First-principles data

Compound & System & Theory & Remark & Quadrupole coupling C_Q of ⁶⁷Zn [MHz] & Field-gradient asymmetry η \\
\hline
amorphous InGaZnO4 of low density (4.75 g/cm³) & Zn atom (bonded to 4 O; 3.67 Å from the defect) at interstitial H (charge -1; as a hydroxyl; nearest metals Zn at 2.5 Å, Zn at 2.5 Å, Zn at 3.2 Å, Ga at 3.6 Å and In at 3.6 Å) & r2SCAN meta-GGA & such values missed their lab check; a learned potential made the glass; metals trap two of the electrons, and in HSE06 such forms are almost never as stable as charge +1; the sign means little, as η is near 1 & -25.6 & 0.99 \\